According to the study of doping limits (r2SCAN, against HSE06's band edges), PbSn2O6 in Pbcn has a p-type doping limit above the valence-band top of 0.97 eV and a n-type doping limit below the conduction-band bottom of -2.10 eV.
At the the study of doping limits (r2SCAN, against HSE06's band edges) level, Cd2Si3Se8 in P-4 shows a p-type doping limit above the valence-band top of 0.44 eV and a n-type doping limit below the conduction-band bottom of 0.74 eV.
At the the study of doping limits (r2SCAN, against HSE06's band edges) level, scheelite-type PbWO4 in I41/a shows a p-type doping limit above the valence-band top of 1.12 eV.